Q: What does PBEsol give for an isolated Pd adatom at the A step of stepped Al(111) (square microfacet) (remark: the same calculation in r2SCAN+rVV10 missed its lab check on metal adatoms; the adatom is metastable, as it's lower once it enters or rearranges the surface)?
A: The adsorption energy at the step's foot, from the free atom (negative if bound) is -5.668 eV.

Task: estimate the HSE06-D3(BJ)//r2SCAN+rVV10 result for the reaction SH* → S* + H* (decomposition of an adsorbed fragment; the group's H moves to a surface As atom that is three or more bonds from its site, and its S atom bonds to a surface In atom that is two bonds from its site) at two bonded surface atoms (In-SH and As-H) on otherwise uncovered (110) surface of InAs (surface supercell of 1.57 nm²) (remark: r2SCAN+rVV10 missed its lab check on barriers).
Answer: activation barrier 0.99 eV and reverse barrier (from an intermediate) 0.03 eV